Simulation summary

RPBE run on Sb diffusion along the coincidence interface of Rh(111) with Ti-terminated TiN(111), matched at 16:13 surface cells, rotated by 13.9°, TiN strained by -0.4% and -0.4% (remark: the same calculation in r2SCAN missed its lab check; an idealized interface) finished: energy of Sb in the substitutional position above its ground-state configuration there = 0.00 eV, energy of the Sb_Rh–V_Rh pair relative to the most stable Sb state there = 1.07 eV
RPBE run on Sb diffusion in bulk Rh (remark: the same calculation in r2SCAN missed its lab check) finished: energy of Sb in the substitutional position above its ground-state configuration there = 0.00 eV, energy of the Sb_Rh–V_Rh pair relative to the most stable Sb state there = 1.30 eV